Compound, Space group, Theory, Result
Al3NO3, R-3m, PBEsol, formation energy -2.58 eV atom⁻¹
LaTiZnGe2, I-4m2, PET-OMat-S (machine-learned potential), elastic stiffness coefficient c44 44.02 GPa; isotropic Poisson ratio (VRH) 0.277; longitudinal wave velocity of the polycrystalline aggregate 4.605 km/s; polycrystalline shear wave velocity 2.559 km/s; Debye temperature derived from elastic moduli 310.0 K